rev-vdW-DF2 run on the reaction 6 MoOCl3(g) → Mo(s) + 4 MoOCl4(g) + MoO2Cl2(g) (remark: this method missed its lab check, putting depositions too far uphill) finished: ΔE_rxn (electronic) = -1.16 eV, ΔG at 200 °C with each gas at 1 bar = 0.78 eV, ΔG at 300 °C with each gas at 1 bar = 1.17 eV, ΔG at 400 °C with each gas at 1 bar = 1.56 eV
RPBE//rev-vdW-DF2 run on reaction Ru(PF3)5(g) + 15/2 H2(g) + 5 NH3(g) → Ru(s) + 5/2 N2(g) + 5 PH3(g) + 15 HF(g) (remark: this method missed its lab check, putting depositions too far uphill) finished: ΔE_rxn (electronic) = 10.69 eV, ΔG at 200 °C with each gas at 1 bar = 2.99 eV, ΔG at 300 °C with each gas at 1 bar = 1.51 eV, ΔG at 400 °C with each gas at 1 bar = 0.04 eV